Simulation summary

r2SCAN+rVV10 gives the reaction Ge-Se + HCl → Ge-Cl + H-Se of one molecule with one Ge-Se bond in GeSe in non-crystalline form (at one 2.55 Å bond picked for a low transition state, with the attacked Ge bonded to 2 Se, and the leaving Se to 2 Ge at an angle of 107° to the bond, with the molecule beside it, before it reacts) (remark: a learned potential made the glass) a Bader charge on the attacked Ge atom of 0.73 e, a Bader charge of the leaving selenium of -0.63 e, an AIM charge on the chlorine atom from the reactant molecule of -0.46 e and a q_Bader(transferred H) of 0.31 e.